First-principles data

CuAgCr2Ti2S8 (Imm2), +1% uniaxial strain along [100] by DFT-r2SCAN -> largest Ag–ligand distance in the first coordination shell 2.420 Å, average strain perpendicular to the loading direction -0.303 %
monoclinic AgSc2KO4 (C2/m), uniaxial [100] strain of +1.5% by DFT-PBEsol -> largest Ag–ligand distance in the first coordination shell 2.213 Å, average strain perpendicular to the loading direction -0.308 %
orthorhombic InAgSTe (I212121), uniaxial [010] strain of -1.5% by DFT-PBEsol -> largest Ag–ligand distance in the first coordination shell 2.758 Å, average strain perpendicular to the loading direction 0.675 %
orthorhombic Sn2CuAg5 (Pmm2), uniaxial [100] strain of +0.75% by DFT-PBEsol -> largest Ag–ligand distance in the first coordination shell 2.998 Å, average strain perpendicular to the loading direction -0.245 %
orthorhombic CdCuAg (Imma), uniaxial [001] strain of -0.75% by DFT-PBEsol -> largest Ag–ligand distance in the first coordination shell 3.060 Å, average strain perpendicular to the loading direction 0.339 %
orthorhombic Ag2S (Cmcm), -1.5% isotropic strain within the (001) plane by DFT-PBEsol -> largest Ag–ligand distance in the first coordination shell 2.596 Å, out-of-plane strain normal to (001) 2.771 %
Ag3In3SnSb (Pmm2) by DFT-PBEsol -> largest Ag–ligand distance in the first coordination shell 3.153 Å
AgAlTe2 (Amm2), at 2 GPa by PBE+D3(BJ) -> largest Ag–ligand distance in the first coordination shell 2.899 Å, volumetric strain -4.951 %
orthorhombic HgCuAgI4 (P222), +1% isotropic strain within the (001) plane by DFT-PBE -> largest Ag–ligand distance in the first coordination shell 2.862 Å, out-of-plane strain normal to (001) -1.143 %
epsilon-Ag3Sn (Pmmn), +0.8% biaxial strain in the (001) plane by DFT-PBEsol -> largest Ag–ligand distance in the first coordination shell 2.999 Å
orthorhombic Sn2NiAg5 (Pmmn), -0.8% isotropic strain within the (100) plane by DFT-PBEsol -> largest Ag–ligand distance in the first coordination shell 3.053 Å, out-of-plane strain normal to (100) 0.876 %
orthorhombic AgCoRhNb (Pmmm), +3% isotropic strain within the (001) plane by DFT-r2SCAN -> largest Ag–ligand distance in the first coordination shell 2.852 Å, out-of-plane strain normal to (001) -3.098 %